DFT results

* Ba2Pt3Zn6 (space group P31m), neutral Zn vacancy (8-fold site), 33-atom cell: DFT (r2SCAN) average outward relaxation of the first-neighbor shell around the defect 0.033 Å, largest displacement of a host atom 0.213 Å
* Se2S (space group P2_1), neutral selenium vacancy (site 2 of 2), periodic cell with 48 atoms: PBEsol+D3(BJ) calculated largest gap near EF 0.552 eV, calculated gap between the highest occupied and lowest unoccupied levels 0.552 eV
* Co4Pt3Pd2Ni (space group P4/mmm): DFT (r2SCAN) total magnetic moment per atom 1.09 μB/atom
* MgZrSb2 (space group P-3m1): optB86b-vdW electronic DOS in a window of about ±0.2 eV centered on the Fermi energy 0.341 states/eV per atom, mean Fermi velocity ⟨vF⟩ 5.387 10⁵ m/s
* W2Mo, (101)-oriented slab, approximately 12 Å thick, {310} in cubic notation: DFT (r2SCAN) work function Φ 4.09 eV
* Sn3Si5 (space group P3m1), Al substituting for Sn (next to 3 Si and 1 Sn), 8.33% Al: DFT-LDA electronic DOS in a window of about ±0.4 eV centered on the Fermi energy 0.162 states/eV per atom
* Nd2Fe2O3Se2 (space group I4/mmm), (100) surface, 3.9 Å thick: PBEsol+SOC electronic DOS in a window of about ±0.2 eV centered on the Fermi energy 0.858 states/eV per atom, max. atomic spin moment ms 3.214 Bohr magnetons, largest absolute orbital contribution to an atom's magnetic moment 1.738 Bohr magnetons
* Mg3Cd3SeSTe4 (space group Cm): SG4 (remark: doubtful: it includes the strain energy of another functional's geometry) E_f -0.65 eV atom⁻¹
* CoTe (space group P4/nmm), atomically thin sheet, number of layers: 2: PBEsol+DMFT maximum PM-phase persistent d-shell moment 0.258 Bohr magnetons, maximum equal-time d-shell moment 1.451 Bohr magnetons, quasiparticle mass enhancement 1.399
* Mo3ReS6Se2 (space group Pmm2), neutral molybdenum vacancy (next to 2 S and 4 Se), periodic cell with 24 atoms: r2SCAN+D3(BJ) average outward relaxation of the first-neighbor shell around the defect -0.068 Å, largest displacement of a host atom 0.137 Å
* Zn2Ga2Al3 (space group C2/m), (100) surface, 22.8 Å thick: hybrid DFT (HSE06) calculated energy gap 0.00 eV
* Cr5Rh (space group P4/mmm), (101) surface, 10.8 Å thick: DFT (PBEsol) (remark: doubtful) calculated energy gap 0.00 eV
* Zr3CuAl3Ge2 (space group P-62m), neutral germanium vacancy, periodic cell with 27 atoms: DFT (r2SCAN) electronic DOS in a window of about ±0.4 eV centered on the Fermi energy 0.498 states/eV per atom
* Hf5Ta2C7 (space group P-1): DFT (PBEsol) electronic DOS in a window of about ±0.4 eV centered on the Fermi energy 0.210 states/eV per atom
* RuAsSe (space group P2_1), germanium replacing arsenic (site 1 of 2), substitution level 1/12: DFT (r2SCAN) lattice parameter along the a axis 6.128 Å, b 6.093 Å, lattice parameter c 6.214 Å, average nearest-neighbor distance at the 4-coordinate dopant site 2.466 Å, ΔV/V (per-atom volumes) 0.027 %
* Ca6GeO8 (space group Fm-3m), neutral calcium vacancy, periodic cell with 30 atoms: B3PW91 (remark: doubtful: the run may have ended in a false, metastable or unconverged electronic or spin state) calculated largest gap near EF 3.191 eV, calculated gap between the highest occupied and lowest unoccupied levels 0.000 eV, max. atomic spin moment ms 0.370 Bohr magnetons
* Mg2AuAg (space group Fm-3m): hybrid DFT (HSE06) calculated energy gap 0.00 eV
* Zr5Ti2N7 (space group R-3m), tungsten replacing titanium, W doping level: 16.7%: SCAN+rVV10 electronic DOS in a window of about ±0.4 eV centered on the Fermi energy 0.355 states/eV per atom
* V5IrGa2 (space group I4/mmm): DFT (r2SCAN) electronic DOS in a window of about ±0.4 eV centered on the Fermi energy 1.059 states/eV per atom
* Ca2Mg4Zn (space group R-3m), (0001) surface, 22.2 Å film: PET-MAD-S 1.6 (machine-learned potential) specific surface energy 0.62 J/m2
* CaAl2B2O7 (space group R32), germanium replacing aluminum, substitution level 1/8: DFT-LDA (remark: doubtful: it includes the strain energy of another functional's geometry) substitutional energy 6.01 eV
* RuB2 (space group Pmmn), yttrium replacing ruthenium, substitution level 1/8: PET-OMAD-S (machine-learned potential) substitutional energy 3.16 eV
* KNaZn3O4 (space group Cm), neutral oxygen vacancy (next to 3 Zn), supercell size: 27 atoms, reference: pure elements: LAK (remark: doubtful: it includes the strain energy of another functional's geometry) energy of formation 4.18 eV
* Sc2SbAsS6 (space group Pm): HSE06+D3(BJ) bulk modulus K 44 GPa
* W3Ta2NbPt6 (space group C2/m): DFT (PBEsol) electronic DOS in a window of about ±0.4 eV centered on the Fermi energy 0.655 states/eV per atom, energy of mixing ΔE_mix (reference states: WNbPt2 and WTaPt2, both in space group Cmmm) -0.881 meV atom⁻¹
* anatase-type ZrO2, (110) surface, 5.7 Å thick: HSE06@PBE ionization energy 7.89 eV
* BaHg2 (space group Imma), (110) surface, 6.5 Å thick: DFT (PBEsol) specific surface energy 0.63 J/m2
* CaGeO3 perovskite (space group Pnma), (001) surface, 7.9 Å thick: HISS (remark: doubtful: it includes the strain energy of another functional's geometry) specific surface energy 1.32 J/m2
* rock salt ScS (space group Fm-3m), fluorine replacing sulfur, substitution level 1/16: DFT (PBEsol) electronic DOS in a window of about ±0.4 eV centered on the Fermi energy 0.540 states/eV per atom
* NiNbP2 (space group P63/mmc): DFT-LDA electronic DOS in a window of about ±0.4 eV centered on the Fermi energy 0.389 states/eV per atom
* Ag9ZnIn2 (space group P4/mmm), neutral indium vacancy, periodic cell with 24 atoms: DFT (PBEsol) electronic DOS in a window of about ±0.4 eV centered on the Fermi energy 0.287 states/eV per atom
* Fe6NiPtN2 (space group Fm-3m): SCAN total magnetic moment per atom 1.76 μB/atom